Simulation summary

r2SCAN gives an O atom (bonded to 1 In and 2 Ga; 3.07 Å from the defect) at interstitial H (charge +1; as a hydroxyl; nearest metals Ga at 2.4 Å, In at 2.7 Å, Ga at 3.3 Å, Zn at 3.5 Å and Ga at 3.7 Å) in low-density a-InGaZnO4 model with ρ = 4.75 g·cm⁻³ (remark: such values missed their lab check; a learned potential made the glass) a ¹⁷O quadrupolar coupling constant C_Q of 5.07 MHz and an asymmetry parameter η of the electric field gradient tensor of 0.19.